At the LAK with a full core hole on r²SCAN geometries level, an O atom (neighbours Ga at 1.84 Å (which has 4 O), Ga at 1.87 Å (4 O), Ga at 1.88 Å (4 O)) in amorphous Ga-Zn oxide (Ga:Zn = 2:1) (defect-free, quenched sample 1, 1 eV broadening, energy scale calibrated to ZnO's measured peak) (remark: such values missed their lab check; a learned potential made the glass) shows an O K-edge onset energy (σ = 0.25 Mb) of 533.35 eV, a centre of gravity of the oxygen K-edge X-ray absorption spectrum over 528–548 eV of 538.92 eV, an O K-edge XAS peak position (1st of 3 peaks) of 535.2 eV, an absorption peak position E_peak at the O K edge (peak 2 of 3) of 538.4 eV and an O K-edge absorption peak energy (3rd of 3 peaks) of 547.0 eV.
At the r²SCAN with a full core hole level, an O atom (neighbours Zn at 2.01 Å (which has 4 O), Zn at 2.03 Å (4 O), In at 2.21 Å (6 O), In at 2.23 Å (5 O)) in a-InZnO (In:Zn = 1:2) (defect-free, quenched sample 2, 1 eV broadening, energy scale calibrated to ZnO's measured peak) (remark: such values missed their lab check; a learned potential made the glass) shows an O K-edge onset energy (σ = 0.25 Mb) of 531.34 eV, a centre of gravity of the oxygen K-edge X-ray absorption spectrum over 528–548 eV of 538.51 eV, an O K-edge XAS peak position (1st of 3 peaks) of 532.6 eV, an absorption peak position E_peak at the O K edge (peak 2 of 3) of 538.3 eV and an O K-edge absorption peak energy (3rd of 3 peaks) of 544.0 eV.
At the r²SCAN with half a core hole level, an O atom (neighbours Ga at 1.88 Å (which has 4 O), Zn at 1.93 Å (4 O), Zn at 2.09 Å (4 O), Zn at 2.10 Å (4 O); 1.54 Å from the defect) at an O vacancy (charge +2; the missing O was bonded to 1 Ga and 3 Zn; nearest metals Zn at 1.8 Å, Zn at 2.1 Å, Zn at 2.3 Å, Ga at 2.5 Å and Zn at 3.2 Å) in a-GaZnO (Ga:Zn = 1:5) (1 eV broadening, energy scale calibrated to ZnO's measured peak) (remark: such values missed their lab check; a learned potential made the glass) shows an O K-edge onset energy (σ = 0.25 Mb) of 532.24 eV, a centre of gravity of the oxygen K-edge X-ray absorption spectrum over 528–548 eV of 538.94 eV and an E_peak of the O K-edge absorption (single peak) of 534.6 eV.
According to r²SCAN with a full core hole, an O atom (neighbours In at 2.05 Å (which has 4 O), In at 2.07 Å (5 O), In at 2.11 Å (5 O); 2.75 Å from the defect) at an O vacancy (charge 0; the missing O was bonded to 3 In; nearest metals In at 1.9 Å, In at 2.5 Å, In at 2.5 Å, In at 3.1 Å and In at 3.3 Å) in a-InZnO (In:Zn = 5:1) (1 eV broadening, energy scale calibrated to ZnO's measured peak) (remark: such values missed their lab check; a learned potential made the glass; it may ionize in a larger cell) has an O K-edge onset energy (σ = 0.25 Mb) of 531.50 eV, a centre of gravity of the oxygen K-edge X-ray absorption spectrum over 528–548 eV of 538.34 eV, an O K-edge XAS peak position (1st of 4 peaks) of 532.9 eV, an absorption peak position E_peak at the O K edge (peak 2 of 4) of 535.9 eV, an O K-edge absorption peak energy (3rd of 4 peaks) of 538.9 eV and an O K-edge XANES peak energy (peak 4 of 4) of 546.1 eV.
According to r²SCAN with half a core hole, an O atom (of a hydroxyl; neighbours Ga at 2.00 Å (which has 5 O), In at 2.13 Å (5 O), In at 2.47 Å (5 O); H at 1.000 Å; 1.0 Å from the defect) at interstitial H (charge +1; as a hydroxyl; nearest metals Zn at 2.5 Å, Ga at 2.5 Å, Zn at 2.5 Å, In at 2.7 Å and In at 2.7 Å) in amorphous In-Ga-Zn oxide (In:Ga:Zn = 2:1:2) (1 eV broadening, energy scale calibrated to ZnO's measured peak) (remark: such values missed their lab check; a learned potential made the glass; includes a lasting rearrangement of the glass) has an O K-edge onset energy (σ = 0.25 Mb) of 533.07 eV, a centre of gravity of the oxygen K-edge X-ray absorption spectrum over 528–548 eV of 540.42 eV, an O K-edge XAS peak position (1st of 2 peaks) of 537.3 eV and an absorption peak position E_peak at the O K edge (peak 2 of 2) of 540.8 eV.
According to r²SCAN with a full core hole, an O atom (of a hydroxyl; neighbours Ga at 1.87 Å (which has 4 O), Zn at 2.02 Å (4 O); H at 0.970 Å; 0.97 Å from the defect) at interstitial H (charge +1; as a hydroxyl; nearest metals Ga at 2.5 Å, Zn at 2.5 Å, Zn at 2.6 Å, In at 2.8 Å and Ga at 3.0 Å) in In-Ga-Zn oxide (amorphous, 1:2:1 metal atomic ratio) (1 eV broadening, energy scale calibrated to ZnO's measured peak) (remark: such values missed their lab check; a learned potential made the glass) has an O K-edge onset energy (σ = 0.25 Mb) of 533.74 eV, a centre of gravity of the oxygen K-edge X-ray absorption spectrum over 528–548 eV of 539.53 eV, an O K-edge XAS peak position (1st of 2 peaks) of 536.2 eV and an absorption peak position E_peak at the O K edge (peak 2 of 2) of 539.0 eV.
At the LAK with a full core hole on r²SCAN geometries level, an O atom (neighbours Ga at 1.84 Å (which has 4 O), Ga at 1.86 Å (4 O), Zn at 1.98 Å (4 O)) in amorphous Ga-Zn oxide (Ga:Zn = 1:1) (defect-free, quenched sample 7, 1 eV broadening, energy scale calibrated to ZnO's measured peak) (remark: such values missed their lab check; a learned potential made the glass) shows an O K-edge onset energy (σ = 0.25 Mb) of 532.81 eV, a centre of gravity of the oxygen K-edge X-ray absorption spectrum over 528–548 eV of 538.66 eV, an O K-edge XAS peak position (1st of 2 peaks) of 534.5 eV and an absorption peak position E_peak at the O K edge (peak 2 of 2) of 536.7 eV.
According to r²SCAN with a full core hole, the O atom (of those within 4 Å) whose 1s level changes most at an O vacancy (charge +2) in In-Ga-Zn oxide (amorphous, 1:4:1 metal atomic ratio) (remark: such values missed their lab check; a learned potential made the glass; most sites include a lasting rearrangement of the glass) has a site-averaged oxygen K-edge X-ray absorption onset for the 3 atoms bound to 1 gallium and 2 zinc (taken at 0.25 Mb after 1 eV broadening and calibration to the experimental peak of ZnO) of 531.93 eV, a site-averaged oxygen K-edge X-ray absorption onset for the 3 atoms bound to 2 indium and 2 gallium (taken at 0.25 Mb after 1 eV broadening and calibration to the experimental peak of ZnO) of 531.99 eV, a site-averaged oxygen K-edge X-ray absorption onset for the 5 atoms bound to 1 indium and 2 gallium (taken at 0.25 Mb after 1 eV broadening and calibration to the experimental peak of ZnO) of 531.91 eV, a site-averaged O K-edge XANES onset energy (3 sites with 1 In, 1 Ga, and 1 Zn nearest neighbors, 0.25 Mb cross-section criterion, 1 eV broadening, energy scale aligned with the measured ZnO peak) of 531.63 eV, a spectral center of mass of the oxygen K-edge XAS within 528–548 eV, after 1 eV broadening and alignment to the measured ZnO peak, mean over 34 sites of 538.65 eV and a centre of gravity of the oxygen K-edge X-ray absorption from 528 to 548 eV, with 1 eV broadening and the energy scale set by the measured ZnO peak, smallest of 34 site values of 538.03 eV.
At the r²SCAN with half a core hole level, an O atom (neighbours Ga at 1.83 Å (which has 4 O), Zn at 2.02 Å (4 O), In at 2.09 Å (5 O); 2.58 Å from the defect) at an O vacancy (charge +2; the missing O was bonded to 2 In, 1 Ga and 1 Zn; nearest metals Zn at 2.2 Å, Ga at 2.3 Å, In at 2.5 Å, In at 2.5 Å and Ga at 3.2 Å) in In-Ga-Zn oxide (amorphous, 4:1:1 metal atomic ratio) (1 eV broadening, energy scale calibrated to ZnO's measured peak) (remark: such values missed their lab check; a learned potential made the glass; includes a lasting rearrangement of the glass) shows an O K-edge onset energy (σ = 0.25 Mb) of 531.84 eV, a centre of gravity of the oxygen K-edge X-ray absorption spectrum over 528–548 eV of 538.51 eV, an O K-edge XAS peak position (1st of 2 peaks) of 537.4 eV and an absorption peak position E_peak at the O K edge (peak 2 of 2) of 546.0 eV.
According to r²SCAN with a full core hole, an O atom (neighbours Ga at 1.89 Å (which has 4 O), Ga at 1.90 Å (5 O), Zn at 2.01 Å (4 O), Zn at 2.45 Å (5 O)) in amorphous Ga-Zn oxide (Ga:Zn = 1:2) (defect-free, quenched sample 1, 1 eV broadening, energy scale calibrated to ZnO's measured peak) (remark: such values missed their lab check; a learned potential made the glass) has an O K-edge onset energy (σ = 0.25 Mb) of 532.45 eV, a centre of gravity of the oxygen K-edge X-ray absorption spectrum over 528–548 eV of 538.71 eV, an O K-edge XAS peak position (1st of 4 peaks) of 534.3 eV, an absorption peak position E_peak at the O K edge (peak 2 of 4) of 538.4 eV, an O K-edge absorption peak energy (3rd of 4 peaks) of 540.8 eV and an O K-edge XANES peak energy (peak 4 of 4) of 545.3 eV.
At the r²SCAN with half a core hole level, an O atom (neighbours Ga at 1.84 Å (which has 4 O), Ga at 1.99 Å (4 O), Ga at 2.03 Å (5 O)) in glassy Ga2O3 (defect-free, quenched sample 5, 1 eV broadening, energy scale calibrated to ZnO's measured peak) (remark: such values missed their lab check; a learned potential made the glass) shows an O K-edge onset energy (σ = 0.25 Mb) of 532.30 eV, a centre of gravity of the oxygen K-edge X-ray absorption spectrum over 528–548 eV of 538.93 eV, an O K-edge XAS peak position (1st of 2 peaks) of 534.0 eV and an absorption peak position E_peak at the O K edge (peak 2 of 2) of 539.4 eV.
At the r²SCAN with a full core hole level, an O atom (neighbours Ga at 1.81 Å (which has 4 O), Zn at 2.05 Å (4 O), In at 2.16 Å (6 O)) in amorphous In-Ga-Zn oxide (In:Ga:Zn = 2:1:3) (defect-free, quenched sample 5, 1 eV broadening, energy scale calibrated to ZnO's measured peak) (remark: such values missed their lab check; a learned potential made the glass) shows an O K-edge onset energy (σ = 0.25 Mb) of 531.72 eV, a centre of gravity of the oxygen K-edge X-ray absorption spectrum over 528–548 eV of 538.38 eV, an O K-edge XAS peak position (1st of 2 peaks) of 534.1 eV and an absorption peak position E_peak at the O K edge (peak 2 of 2) of 535.8 eV.